According to DFT-PBEsol, HfZr3CN2 in Imm2 has a bulk modulus B_0 of 217 GPa.
At the DFT-PBEsol level, Li4SrSb2 (lithium strontium antimonide) in R-3m shows a bulk modulus B_0 of 32 GPa.
At the PET-OMat-S (machine-learned potential) level, Y3Sc2AlN6 (yttrium scandium aluminum nitride) in P3m1 shows a bulk modulus B_0 of 174 GPa.
According to DFT-PBEsol, PbSiCSn in R3m has a bulk modulus B_0 of 57 GPa.